Calculated properties

HSE06+D3 run on C6H8B2Se4 [P-1] finished: density ρ = 2.326 g/cm3, average nearest-neighbor distance = 1.316 Å, cell length a = 4.396 Å, lattice constant b = 6.474 Å, lattice parameter c = 10.90 Å, mean first-shell distance at the Se site = 1.469 Å
HSE06 hybrid DFT run on HgSnF6 [R-3], on the lattice of HgVF6 finished: theoretical E_gap = 4.51 eV